DFT results

Within DFT-PBEsol, the ordered Ge₀.₂₅Si₀.₇₅O₂(001) surface (Immm) (film thickness 9.1 Å) is found to have a surface energy per unit area of 1.28 J/m².

Within CHGNet 0.3.0 (machine-learned potential), the α-titanium monoxide(100) surface (film thickness 5.3 Å) is found to have a surface energy per unit area of 0.79 J/m².

the zinc-blende gallium antimonide(110) surface (F-43m) (film thickness 13.2 Å) was studied in PET-MAD-S 1.6+D3(BJ) (machine-learned potential), where its surface energy per unit area equals 0.70 J/m².

Within DFT-r2SCAN, the (100) surface of Cu3Al4 (C2/m) (8.7 Å film) is found to have a surface energy per unit area of 1.10 J/m².

Within DFT-PBE, the BaFe₂S₃(110) surface (Cmcm) (film thickness 6.8 Å) (remark: doubtful) is found to have a surface energy per unit area of 0.33 J/m².

Within PET-OMAD-S (machine-learned potential), the (11-20) surface of L11 PtPd (R-3m) (6.9 Å film) is found to have a surface energy per unit area of 2.05 J/m².

the Sb₂SrZn₂(11-20) surface (P-3m1) (film thickness 6.8 Å) was studied in DFT-PBE, where its surface energy per unit area equals 0.43 J/m².

The (110) surface of WAs (I41md) (7.1 Å film) was studied in DFT-PBEsol (remark: doubtful: it includes the strain energy of another functional's geometry), where its surface energy per unit area equals 1.58 J/m².

Within DFT-PBEsol, the (110) surface of Ga3AsN2 (Cmc21) (10.3 Å film) is found to have a surface energy per unit area of 0.91 J/m².

Within DFT-r2SCAN, the ordered Ta₀.₂₅Nb₀.₇₅N(11-20) surface (P-6m2) (film thickness 4.4 Å) (remark: doubtful: it includes the strain energy of another functional's geometry) is found to have a surface energy per unit area of 2.73 J/m².

Within PET-OMat-S (machine-learned potential), the Al₅IrNi₂Ru₂(110) surface (P4mm) (film thickness 6.3 Å) is found to have a surface energy per unit area of 1.87 J/m².

Within MACE-MPA-0+D3(BJ) (machine-learned potential), the indium monoselenide(010) surface (Pnnm) (film thickness 11.1 Å) is found to have a surface energy per unit area of 0.64 J/m².

The (10-10) surface of Na2Pt (P63/mmc) (4.2 Å film) was studied in DFT-PBE (remark: doubtful: it includes the strain energy of another functional's geometry), where its surface energy per unit area equals 0.35 J/m².

Within DFT (LDA), the (10-10) surface of NiAs-type CrSb (P63/mmc) (10.4 Å film) (remark: doubtful: it includes the strain energy of another functional's geometry) is found to have a surface energy per unit area of 1.29 J/m².

the Ge₂NiPd(010) surface (Pmn2₁) (film thickness 11.2 Å) was studied in optB88-vdW (remark: doubtful: it includes the strain energy of another functional's geometry), where its surface energy per unit area equals 1.55 J/m².

the BiLi₂NbO₆(11-20) surface (R-3) (film thickness 7.9 Å) was studied in DFT (LDA) (remark: doubtful: it includes the strain energy of another functional's geometry), where its surface energy per unit area equals 1.34 J/m².

Within MACE-MPA-0 (machine-learned potential), the α-tungsten disilicide(100) surface (film thickness 6.5 Å) is found to have a surface energy per unit area of 2.72 J/m².

the zinc telluride(110) surface (F-43m) (film thickness 13.1 Å) was studied in PET-OMat-S (machine-learned potential), where its surface energy per unit area equals 0.23 J/m². Measurements on it find a surface energy of 0.56 J/m² ((110) face, fracture energy, fracture experiments).

Within DFT-PBE, the Al₂NiRh(110) surface (P4/mmm) (film thickness 4.2 Å) is found to have a surface energy per unit area of 1.71 J/m².

Within DFT-PBEsol, the (11-20) surface of Al3P2As (P3m1) (5.9 Å film) is found to have a surface energy per unit area of 0.97 J/m².

Within WC, the AgLi₃(0001) surface (P6₃/mmc) (film thickness 7.0 Å) is found to have a surface energy per unit area of 0.80 J/m².

Within DFT-r2SCAN, the tantalum tetratelluride(110) surface (P4/mcc) (film thickness 18.4 Å) is found to have a surface energy per unit area of 0.21 J/m².

the ilmenite-type magnesium metastannate(0001) surface (film thickness 9.5 Å) was studied in DFT-PBE, where its surface energy per unit area equals 0.84 J/m².

Within PET-OMat-S (machine-learned potential), the BiNiP(100) surface (Pca2₁) (film thickness 12.0 Å) is found to have a surface energy per unit area of 0.32 J/m².